First-principles data

crystal & space group & system & functional & calculated band gap [eV] & experimental value \\
\hline
tetragonal barium titanium oxide & P4mm, #99 & - & GW (G0W0 from PBE) & 3.33 & band gap = 3.3 eV (n-type) \\
Al$_4$GaInN$_6$ & Cm, #8 & - & HSE06@PBE & 3.56 & - \\
NbTaCSi & Pmm2 & - & DFT (LDA) & 0.00 & - \\
BaSrHfTiO6 & Pmmm & - & DFT (PBEsol) & 2.33 & - \\
rock-salt zinc(II) oxide & Fm$\bar{3}$m, #225 & - & DFT (LDA) & 1.37 & ZnO (phase not stated): band gap = 3.37 eV (bulk literature value) \\
Al$_2$Ga$_2$InAs$_5$ & Imm2, #44 & - & HSE06@PBE & 1.13 & - \\
ScTaO4 & P-4m2 & at 4.5 GPa & DFT (LDA) & 2.40 & - \\
m-hafnium dioxide & - & 6 GPa & DFT (PBE) & 4.06 & HfO2 (monoclinic, P21/c) at ambient pressure: band gap = 6.0 eV (approximate) \\
ScP2S4I & P4/mmm & at 1.5 GPa & PBEsol+SOC & 0.00 & - \\
TaWCo6 & P-6m2 & -1.2% uniaxial strain along [11-20] & DFT (PBE) & 0.00 & - \\
Nb$_3$TaP$_4$ & C2, #5 & (010) plane strained biaxially by -1.5% & RPBE & 0.00 & - \\
rhombohedral BaPtO2 & #166 & - & DFT (PBEsol) & 0.00 & - \\